Computed values

delta′-niobium nitride [P6<sub>3</sub>/mmc], (10-10) facet, 10.2 Å slab; PBEsol; mean distance to the nearest neighbour 2.150 Å; distance between the film's outermost nuclei 9.008 Å; shortest distance between two atoms 2.116 Å
titanium(III) oxychloride [Pmmn], atomically thin sheet, number of layers: 2; PBE+D3(BJ); mean distance to the nearest neighbour 2.133 Å; height between the outermost atoms 12.55 Å; mean spacing of the layers 7.539 Å